{"compound": "monoclinic FeCoB2", "space_group": "P21/m", "method": "PBE", "minimum atomic pair distance r_min [angstrom]": 1.810}